Calculated properties

When a Ga atom (bonded to 6 O; 3.92 Å from the defect) at an O vacancy (charge 0; the missing O was bonded to 3 In and 1 Ga; nearest metals In at 1.7 Å, In at 2.2 Å, Ga at 2.2 Å, In at 2.3 Å and Ga at 3.5 Å) in InGaZnO4 with an amorphous structure is calculated with LAK on r2SCAN geometries (remark: such values missed their lab check; a learned potential made the glass; it may ionize in a larger cell), the C_Q (e²qQ/h) of ⁷¹Ga is 15.1 MHz.